compound  space group  case  method  remark  result
restructured clean m-HfO<sub>2</sub>(001) after substituting 2 F for each of 8.5 O atoms per nm²  -  reaction O(surface) + 2 HF(g) → 2 F(surface) + H2O(g), periodic surface cell, 1.05 nm² in area  RPBE//r²SCAN+rVV10  not checked against measurements; a rebuilt layer, which a real surface needn't reach  cumulative average reaction energy up to this coverage, starting from zero -1.48 eV; mean differential reaction energy over the coverage step from 5.7 per nm² to this coverage -0.89 eV
F/α-cristobalite SiO<sub>2</sub>(101) at a coverage of 4.9 nm⁻²  -  etch step (*O)SiF3 + CHF3(g) → *OCHF2 + SiF4(g) (CHF3 breaking the last Si-O back bond; once the site has reacted with 2 HF), simulation box with 1.63 nm² in-plane area  transition-state theory on rev-vdW-DF2//r²SCAN+rVV10  r2SCAN+rVV10 missed its lab check on barriers  base-10 logarithm of the reaction rate in s⁻¹ per unoccupied site, starting from the gaseous reactant at 1 Torr and 25 °C -37.8; base-10 logarithm of the reaction rate in s⁻¹ per unoccupied site, starting from the gaseous reactant at 1 Torr and 250 °C -21.2; base-10 logarithm of the reaction rate in s⁻¹ per unoccupied site, starting from the gaseous reactant at 1 Torr and 600 °C -12.2; log10 of the elementary-step rate constant in s⁻¹ from the adsorbed state at T = 25 °C -29.1
RuAl  Pm-3m, cubic  Co_Ru at the (110) APB, 1/2[1-11] shift, after a sideways translation away from the ideal geometry  PBEsol on r²SCAN geometries  not checked against measurements; the guest's magnetic state differs between sites; this method finds another magnetic state  ΔE<sub>seg</sub> (site adjacent to the fault plane, nearest position, negative = segregation favored) 0.250 eV; E<sub>seg</sub> at the most stable site near the fault, negative for binding -0.020 eV
wz-AlN:Zn,Si with 12.5% Zn and 12.5% Si as percentages of all cation sites  -  fully relaxed, single Al<sub>36</sub>Zn<sub>6</sub>Si<sub>6</sub>N<sub>48</sub> SQS  r2SCAN  -  piezoelectrically stiffened longitudinal sound velocity along the c axis 10.44 km/s
cleavage of hydrogen from surface-bound H<sub>2</sub>O, with OH and H both staying adsorbed, on Al<sub>3</sub>Ti(110) terminated by aluminum  -  -  optB88-vdW//rev-vdW-DF2  the same calculation in rev-vdW-DF2 missed its lab check  activation energy from the adsorbed reactant 0.55 eV; transition-state energy referenced to the vapor-phase reactant 0.04 eV
the first transition state in the aqueous cleavage of the Si-N bond of Si(OH)3-NH2 (a cluster model of silicon nitride) by water (helped by acetic acid)  -  3 further explicit waters, etchant at 1 mol/L, associative path; at this point: Si-O forms and H transfer  ωB97M-V/SMD//B3LYP-D4  -  Si(central)–N(leaving) Wiberg index 0.49; IAO atomic charge at the Si centre 1.88 e; partial charge on the leaving nitrogen from intrinsic atomic orbital analysis -0.77 e; Wiberg bond index of the forming Si–O bond 0.20
amorphous In-Ga-Zn oxide (In:Ga:Zn = 1:3:2)  -  O atom (bonded to 1 In, 1 Ga and 1 Zn; 2.95 Å from the defect) at an O vacancy (charge 0; the missing O was bonded to 2 In and 1 Ga; nearest metals In at 1.6 Å, Ga at 1.9 Å, In at 2.0 Å, Ga at 3.2 Å and Ga at 3.2 Å)  r2SCAN  not checked against measurements; a learned potential made the glass; with the core hole its sign may differ  initial-state contribution to the O 1s binding energy shift from the average over O atoms in the defect-free film -0.34 eV; ΔE<sub>B</sub>(O 1s, initial state) with respect to the same site in the defect-free cell 0.03 eV
InGaZnO<sub>4</sub>  P2/m, monoclinic  O<sub>i</sub>–Al<sub>Zn</sub> center, Ga and Zn in ordered rows, defect charge +1, O site: O–Ga 1.89–1.90 Å (×2), O–Zn 1.99–2.34 Å (×2)  r2SCAN  -  Bader charge of one O atom 1.0 Å from the defect center -0.78 e; Bader charge of one O atom 1.8 Å from the defect center -1.41 e; O QTAIM charge (single atom, 2.0 Å from the defect centre, lower-valued of 2 site types there) -1.44 e; partial charge q from Bader analysis of one O atom 2.0 Å away from the defect center, the higher in signed value of 2 types there -0.71 e; Bader charge of one O atom 2.1 Å from the defect center -1.42 e; Bader charge of one Ga atom 2.6 Å from the defect center 1.89 e